[ωB97M-V/SMD//B3LYP-D4] 1st intermediate of aq. In-Sb cleavage by H3PO4 (InCl2(H2O)-SbH2, cluster model for InSb), 3 further explicit waters, etchant at 1 mol/L, a path on which the metal first binds the new group; at this point: with the bond whole and a new group other than water on the metal: In-Sb Wiberg bond order (bond to the leaving group) = 0.99, intrinsic atomic orbital charge on the central In = 0.92 e, intrinsic atomic orbital charge on the leaving Sb = 0.17 e